Computed values

| formula | space group | method | result |
|---|---|---|---|
| zircon-type ScAsO4 | - | r²SCAN | electron density-of-states effective mass 0.58 m0; effective density of states for electrons at T = 300 K 1.1e+19 cm⁻³; energy separation between the two lowest conduction bands 0.87 eV; m_h* 2.7 m0; hole DOS mass m_dh 4.1 m0; valence-band effective DOS at 300 K 2.1e+20 cm⁻³ |
| LiUGeO5 | C2/c | r2SCAN+U | electron density-of-states effective mass 10 m0; effective density of states for electrons at T = 300 K 7.9e+20 cm⁻³; separation between the lowest conduction band and the next one of the same spin 0.00 eV; hole DOS mass m_dh 44 m0; valence-band effective DOS at 300 K 7.3e+21 cm⁻³; energy offset ΔE to the next same-spin valence band 1.06 eV |
| tetragonal FeCuTeO6 | P42nm | r2SCAN+U | electron density-of-states effective mass 0.81 m0; effective density of states for electrons at T = 300 K 1.8e+19 cm⁻³; separation between the lowest conduction band and the next one of the same spin 0.00 eV; energy offset to the CBM of the other spin channel 1.64 eV; m_h* 2.2 m0; hole DOS mass m_dh 2.3 m0 |
| monoclinic RuK2Cl2F4 | C2/m | r²SCAN | electron density-of-states effective mass 19 m0; effective density of states for electrons at T = 300 K 2.1e+21 cm⁻³; separation between the lowest conduction band and the next one of the same spin 0.00 eV; m_h* 46 m0; hole DOS mass m_dh 14 m0; valence-band effective DOS at 300 K 1.4e+21 cm⁻³ |
| triclinic PaCo2K2O6 | P1 | r2SCAN+U | electron density-of-states effective mass 11 m0; effective density of states for electrons at T = 300 K 9.3e+20 cm⁻³; separation between the lowest conduction band and the next one of the same spin 0.01 eV; energy offset to the CBM of the other spin channel 1.37 eV; m_h* 5.3 m0; hole DOS mass m_dh 5.9 m0 |
| monoclinic RhIn2K3O6 | C2/m | r²SCAN | electron density-of-states effective mass 0.43 m0; effective density of states for electrons at T = 300 K 7e+18 cm⁻³; energy separation between the two lowest conduction bands 0.51 eV; m_h* 6.8 m0; hole DOS mass m_dh 9.7 m0; valence-band effective DOS at 300 K 7.6e+20 cm⁻³ |
| rhombohedral MnBr2 | R-3m | r2SCAN+U+rVV10 | electron density-of-states effective mass 5.3 m0; effective density of states for electrons at T = 300 K 3.1e+20 cm⁻³; separation between the lowest conduction band and the next one of the same spin 0.81 eV; m_h* 2.4 m0; hole DOS mass m_dh 4.9 m0; valence-band effective DOS at 300 K 2.7e+20 cm⁻³ |
| monoclinic Be2SrH6 | C2/m | r²SCAN | electron density-of-states effective mass 0.46 m0; effective density of states for electrons at T = 300 K 7.9e+18 cm⁻³; energy separation between the two lowest conduction bands 1.54 eV; m_h* 1.1 m0; hole DOS mass m_dh 3.2 m0; valence-band effective DOS at 300 K 1.4e+20 cm⁻³ |
| trigonal LaBaLiBr6 | P-31c | r2SCAN+rVV10 | electron density-of-states effective mass 45 m0; effective density of states for electrons at T = 300 K 7.7e+21 cm⁻³; energy separation between the two lowest conduction bands 0.00 eV; m_h* 5.5 m0; hole DOS mass m_dh 12 m0; valence-band effective DOS at 300 K 1e+21 cm⁻³ |
| monoclinic ordered SrBr1.5Cl0.5 | C2/m | r2SCAN+rVV10 | electron density-of-states effective mass 0.41 m0; effective density of states for electrons at T = 300 K 6.5e+18 cm⁻³; energy separation between the two lowest conduction bands 0.49 eV; m_h* 6.2 m0; hole DOS mass m_dh 5.7 m0; valence-band effective DOS at 300 K 3.4e+20 cm⁻³ |
| cubic InF3 | Pm-3m | r²SCAN | electron density-of-states effective mass 0.44 m0; effective density of states for electrons at T = 300 K 7.2e+18 cm⁻³; m_h* 3.3 m0; hole DOS mass m_dh 21 m0; valence-band effective DOS at 300 K 2.5e+21 cm⁻³; energy offset between the first and second valence bands 0.00 eV |
| RbIn2PuBr6 | P1 | r2SCAN+rVV10 | electron density-of-states effective mass 23 m0; effective density of states for electrons at T = 300 K 2.7e+21 cm⁻³; separation between the lowest conduction band and the next one of the same spin 0.02 eV; hole DOS mass m_dh 20 m0; valence-band effective DOS at 300 K 2.2e+21 cm⁻³; energy offset ΔE to the next same-spin valence band 0.16 eV |
| Y2S3 | Pnma | r²SCAN | electron density-of-states effective mass 0.48 m0; effective density of states for electrons at T = 300 K 8.5e+18 cm⁻³; energy separation between the two lowest conduction bands 0.82 eV; m_h* 0.80 m0; hole DOS mass m_dh 0.86 m0; valence-band effective DOS at 300 K 2e+19 cm⁻³ |
| tetragonal LaHO | P4/nmm | r²SCAN | electron density-of-states effective mass 0.68 m0; effective density of states for electrons at T = 300 K 1.4e+19 cm⁻³; energy separation between the two lowest conduction bands 0.20 eV; m_h* 1.1 m0; hole DOS mass m_dh 1.0 m0; valence-band effective DOS at 300 K 2.7e+19 cm⁻³ |
| orthorhombic MgY2S4 | Pnma | r²SCAN | electron density-of-states effective mass 0.93 m0; effective density of states for electrons at T = 300 K 2.2e+19 cm⁻³; energy separation between the two lowest conduction bands 0.03 eV; m_h* 0.79 m0; hole DOS mass m_dh 0.85 m0; valence-band effective DOS at 300 K 2e+19 cm⁻³ |
| trigonal CdCuLiF6 | P-31c | r²SCAN | electron density-of-states effective mass 32 m0; effective density of states for electrons at T = 300 K 4.6e+21 cm⁻³; separation between the lowest conduction band and the next one of the same spin 0.05 eV; m_h* 6.4 m0; hole DOS mass m_dh 9.5 m0; valence-band effective DOS at 300 K 7.4e+20 cm⁻³ |
| CaFe2(SeO3)4 | P1 | r2SCAN+U | electron density-of-states effective mass 22 m0; effective density of states for electrons at T = 300 K 2.6e+21 cm⁻³; separation between the lowest conduction band and the next one of the same spin 0.06 eV; m_h* 4.5 m0; hole DOS mass m_dh 5.2 m0; valence-band effective DOS at 300 K 3e+20 cm⁻³ |
| orthorhombic HgAgCsS2 | Cmme | r2SCAN+rVV10 | electron density-of-states effective mass 0.38 m0; effective density of states for electrons at T = 300 K 5.8e+18 cm⁻³; energy separation between the two lowest conduction bands 0.54 eV; m_h* 0.85 m0; hole DOS mass m_dh 0.88 m0; valence-band effective DOS at 300 K 2.1e+19 cm⁻³ |
| cubic FeLuBa2O6 | Fm-3m | r2SCAN+U | electron density-of-states effective mass 4.3 m0; effective density of states for electrons at T = 300 K 2.2e+20 cm⁻³; separation between the lowest conduction band and the next one of the same spin 0.05 eV; m_h* 2.9 m0; hole DOS mass m_dh 7.8 m0; valence-band effective DOS at 300 K 5.5e+20 cm⁻³ |
| monoclinic C15H13N3 | P21 | r2SCAN+rVV10 | electron density-of-states effective mass 3.2 m0; effective density of states for electrons at T = 300 K 1.4e+20 cm⁻³; energy separation between the two lowest conduction bands 0.00 eV; m_h* 13 m0; hole DOS mass m_dh 8.3 m0; valence-band effective DOS at 300 K 6e+20 cm⁻³ |
| rhombohedral HfH2Te | R3m | r²SCAN | electron density-of-states effective mass 1.2 m0; effective density of states for electrons at T = 300 K 3.1e+19 cm⁻³; energy separation between the two lowest conduction bands 1.04 eV; m_h* 0.28 m0; hole DOS mass m_dh 1.3 m0; valence-band effective DOS at 300 K 3.8e+19 cm⁻³ |
| tetragonal C6H8FNO2 | P41 | r2SCAN+rVV10 | electron density-of-states effective mass 8.3 m0; effective density of states for electrons at T = 300 K 6e+20 cm⁻³; energy separation between the two lowest conduction bands 0.00 eV; m_h* 17 m0; hole DOS mass m_dh 17 m0; valence-band effective DOS at 300 K 1.8e+21 cm⁻³ |
| monoclinic AgSbO3 | C2/m | r²SCAN | electron density-of-states effective mass 0.28 m0; effective density of states for electrons at T = 300 K 3.8e+18 cm⁻³; energy separation between the two lowest conduction bands 4.27 eV; m_h* 1.4 m0; hole DOS mass m_dh 3.9 m0; valence-band effective DOS at 300 K 2e+20 cm⁻³ |
| trigonal GaHgTeCl | P3m1 | r2SCAN+rVV10 | electron density-of-states effective mass 1.4 m0; effective density of states for electrons at T = 300 K 4.2e+19 cm⁻³; energy separation between the two lowest conduction bands 0.87 eV; m_h* 1.1 m0; hole DOS mass m_dh 1.5 m0; valence-band effective DOS at 300 K 4.8e+19 cm⁻³ |